First-principles data

Ag2LaO4 (C2/c)
functional: HSE06
sizes of the largest moments within atomic spheres (Ag): 0.46 μB
sizes of the largest moments within atomic spheres (O): 0.13 μB

BaTa2Nb2O6 (P4/mmm)
functional: r²SCAN
reflectance (450 nm): 35 %
reflectance (550 nm): 43 %
reflectance (633 nm): 35 %
reflectance (650 nm): 35 %